With DFT (PBEsol), we obtain for a neutral Ga vacancy defect (site 3 of 5) in ordered Ga$_{0.875}$Al$_{0.125}$P in Pm, No. 6 (32-atom supercell, elemental reference states) (remark: doubtful) a defect formation energy of 4.40 eV. Calculations on a neutral Se vacancy defect (site 1 of 3) in Se$_5$SrY$_4$ in R-3m, No. 166 (30-atom supercell, elemental reference states) with r2SCAN meta-GGA yield a defect formation energy of 4.23 eV.